Simulation summary

When a Si atom (in C4H13N2O3Si; bonded to H and 2 N, and to O of the surface) of the adsorbed product of the step O-SiH(NMe2)2* + O3 → O-SiH(NMe2)(NMeCH2-OOOH)* (earlier: SiH(NMe2)3 binds at O-H and loses NMe2 as HNMe2) on low-cristobalite SiO₂ (101) facet terminated by single silanols at 4.9/nm² (adsorbed at a surface density of 0.61 × 10¹⁴ per cm²) is calculated with HSE06 ΔSCF on r2SCAN+rVV10 geometries (remark: its lab check passed, but had no case like this; the product may have lower forms), the binding energy E_b of the silicon 2p3/2 level with respect to the vacuum level of the surface without adsorbates (calibrated to one measured line) is 107.50 eV and the Si 2p3/2 binding energy shift relative to the substrate peak is -1.19 eV.

When a shorted capacitor of polar (Pca21) Hf0.5Zr0.5O2 (001) on Ti-ended TiN(111) and under Al(111) (8 cation planes thick, ordered alloy, rock-salt TiN and fcc Al strained to fit the film, abrupt single-domain model, polarization counted from cubic fluorite, at the top electrode) is calculated with RPBE on r2SCAN+rVV10 geometries (remark: the same calculation in r2SCAN+rVV10 missed its lab check; the top electrode is strained by up to 6.9%; an electrode reconstructed; includes any change in the interface's bonding), the change in electron barrier height on polarisation reversal (pointing away from the electrode minus towards it) is -0.43 eV.

When a C atom (in C4H10NSi; bonded to 2 H, N and C; one of 2 alike) of reacted SiH3(NEt2) (split into C4H10NSi (on Rh) and 3 × H (on Rh)) on adsorbate-free Rh(111) (adsorbed at a surface density of 1.01 × 10¹⁴ per cm²) is calculated with r2SCAN on r2SCAN+rVV10 geometries (remark: other products may be lower; the hole is probably overscreened in this small cell), the atoms-in-molecules (AIM) charge on C with the core vacancy present and its charge counted is -0.73 e and the adsorbate Bader electron gain in the core-hole state (overstates charge transfer) is 0.56.

We ran one-shot HSE06 on r2SCAN+rVV10 orbitals and geometries on a self-supporting (110) sphalerite-type GaN film (F-43m) containing 10 cation layers (indexed with a = 4.5 Å, b = 4.5 Å, c = 4.5 Å, (2×2) slab, each surface with 3 adsorbed HF per 57 Å²) (remark: not checked against measurements) and found that its specific surface energy (mean of both faces, relative to the crystal and free HF at 0 K) is -0.12 J/m², its ΔE vs. bulk WZ (P63mc) + free HF at 0 K is -3.7 meV per cation, its energy of the crystal that it was cut from relative to the bulk wurtzite (P63mc) phase is 17.9 meV per cation and its [E(slab + n HF) − E(bare slab) − n E(HF)]/n is -2.453 eV.

When SiH(CH₃)₃* dissociation to Si(CH₃)₃* + H* on CH₃/Mo(110) with 7.1 CH₃ species/nm² (slab area 1.12 × 10⁻¹⁴ cm² per cell) is calculated with r2SCAN+rVV10//rev-vdW-DF2 (remark: the same calculation in rev-vdW-DF2 missed its lab check on clean surfaces' barriers), the forward activation barrier from the adsorbed reactant is 0.39 eV.

When Ga at a Σ = 13 (320)[001] symmetric tilt GB in face-centred cubic Cu (one impurity atom per 0.69 nm²) is calculated with RPBE (remark: only its sign in r2SCAN was checked against measurements), the Δ(2γ_int) per solute atom in the Rice-Wang model, solute at its most stable site on either fracture surface (negative = embrittling) is -0.23 eV.

When Sc on Al's site next to Ti on Al's site in wurtzite AlN (P63mc) (charge -1, spin 1, about Cs symmetry, nucleus: Al with 4 N at 1.84 to 1.90 Å, 3.18 Å from the atom with the most spin, mean of 2 alike) is calculated with HSE06, the ²⁷Al nuclear quadrupole coupling constant (NQCC) is -3.66 MHz, the asymmetry parameter of the electric-field-gradient (EFG) tensor is 0.58, the site spin magnetisation (Voronoi-cell integration) is 0.008 electrons, the local s-channel spin population (PAW-sphere projection) is 0.002 electrons, the site-projected net spin of p character (PAW sphere) is 0.003 electrons and the integrated d spin density inside the atomic PAW sphere is 0.001 electrons.

When atomic O adsorbed on Si-terminated NbSi₂(101̄2) precovered with 11.7 O per nm² (slab area 1.53 × 10⁻¹⁴ cm² per cell) is calculated with RPBE//rev-vdW-DF2 (remark: the same calculation in rev-vdW-DF2 missed its lab check on clean surfaces; the surface itself rearranges; the layer has a lower arrangement that the search missed; may include a further rebuilding of the surface), the E_form using H₂O gas and H₂ gas as references is -1.08 eV and the ΔΔE_ads vs. clean surface (positive = weaker binding) is -0.09 eV.

When a shorted metal-ferroelectric-metal structure of Pca2_1 Hf₀.₅Zr₀.₅O₂(111) with Ru(0001) as top and bottom electrodes (6 cation planes thick, ordered alloy, hcp Ru strained to fit the film, abrupt single-domain model, polarization counted from cubic fluorite, with Al in place of the metal of the electrode's first plane at its top interface, polarized away from the top interface, planes counted from the interface that the polarization points away from) is calculated with r2SCAN+rVV10 (remark: not checked against measurements), the layer-averaged cation Bader charge (cation layer 1) is 2.53 e, the layer-averaged cation Bader charge (cation layer 2) is 2.67 e, the layer-averaged cation Bader charge (cation layer 3) is 2.67 e, the layer-averaged cation Bader charge (cation layer 4) is 2.67 e, the layer-averaged cation Bader charge (cation layer 5) is 2.67 e and the layer-averaged cation Bader charge (cation layer 6) is 2.50 e.

We ran r2SCAN-D4/SMD//B3LYP-D4 with no outer waters on the aqueous conversion of [WO2(C4H4O5)(OH)]⁻ (distorted octahedral, singlet, ligand bound by 1 alcohol O and 2 carboxyl O, protonated at carboxyl O) to [WO2(C4H4O5)(OH)]⁻ (trigonal bipyramidal, singlet, ligand bound by 1 alcohol O and 1 carboxyl O, protonated at carboxyl O) (ligand, in any protonation state: L-malate) (remark: not checked against measurements) and found that its standard Gibbs energy change (ΔG°, 25 °C) is 11.3 kJ/mol.

We ran PBEsol ΔSCF on r2SCAN geometries on an O atom (bonded to 3 Al at 1.79 to 1.97 Å; 2.6 Å from the defect's centre; 3.8 Å into the amorphous Al2O3 from the electrode's outer plane) at F on O's site (2.1 Å into the amorphous Al2O3 from the electrode's outer plane) in a stack of amorphous Al2O3 between TaN(001) electrodes with 4.8 more O per nm² (remark: atoms' shifts narrowly missed their lab check; one small model of the interface; the stack has a lower, rebuilt form) and found that its O 1s core-level shift relative to the same atom in the defect-free structure is 0.30 eV, its O 1s core-level shift in the initial-state approximation, with respect to the same atom in the absence of the defect is 0.22 eV and its final-state component of the O 1s CLS vs. the same atom in the defect-free cell is 0.08 eV.

When a free-standing (001) film of 6 cation layers cut from monoclinic (P21/c) ZrO2 (2×1 cell, bare, doped with 1 Ge for Zr per 54 Å² cell, dopants in the outermost cation layer) is calculated with r2SCAN+rVV10 (remark: not checked against measurements; the k-mesh can miss a band edge), the ionization energy of the surface near the dopants is 7.88 eV, the IE (face away from the dopants) is 8.11 eV, the EA (surface nearest the dopants) is 3.62 eV, the depth of the conduction band minimum below the vacuum level of the far face is 3.85 eV and the theoretical energy gap (counting any surface states) is 4.26 eV.